Simulation summary

cubic HfFe₅ (No. 216), +2% equibiaxial strain in (001) by DFT-LDA -> calculated bandgap 0.00 eV
tetragonal Y₅AgSe₈ (No. 82) by HSE12s -> calculated bandgap 2.35 eV